Within strained cells' stresses (r²SCAN), Cu2BeSnS4 in I-42m is found to have a longitudinal modulus, as AMSET was given it of 132 GPa.
tetragonal Na5CuI4 in I4/mmm, #139 (temperature: 300, bands: hse06, carriers: holes, doping: 19) was studied in strained cells' stresses (r²SCAN+rVV10), where its longitudinal modulus, as AMSET was given it equals 31 GPa.
monoclinic Ca4PBr5 in C2/m, #12 (temperature: 300, bands: hse06, carriers: electrons, doping: 19) was studied in strained cells' stresses (r²SCAN), where its longitudinal modulus, as AMSET was given it equals 43 GPa.
Within strained cells' stresses (r²SCAN), tetragonal MgZn4Te5 in I-4, #82 (temperature: 900, bands: hse06, carriers: holes, doping: 19) is found to have a longitudinal modulus, as AMSET was given it of 76 GPa.